r²SCAN+U gives RbCrReO6 (space group C2, monoclinic) a net spin moment of 0.2 μ_B/atom.